Calculated properties

crystal & system & theory & remark & result \\
\hline
HF2⁻-mediated Si–O bond scission in the SiO2 model cluster Si(OH)3-OSiH3 in water & 4 extra explicit H2O, [etchant] = 1 M, associative pathway & LC-ωPBE-D3(BJ)/SMD//B3LYP-D4 & this method missed its lab check; the change with temperature is unreliable & log10 k (Eyring, per bond, k in s⁻¹, 80 °C, 1 M etchant) 2.6 \\
gaseous GaMe2F & name: fluorodimethylgallium & PBE0-D3(BJ)//ωB97X-D3(BJ) & - & vertical ionization potential 10.11 eV \\